Calculated properties

We ran r2SCAN+rVV10 on HfO₂:Si (6.25 cat%) in the monoclinic P21/c phase (clamped to the polar phase's (001) plane at +2% biaxial strain, in its own lowest orientation, one quasi-random Hf30Si2O64 cell) and found that its effective CN of Si is 4.4, its average first-shell bond length of Si is 1.723 angstrom, its effective CN of Hf is 6.5, its average first-shell bond length of Hf is 2.116 angstrom, its effective CN of O is 3.1 and its average first-shell bond length of O is 2.073 angstrom.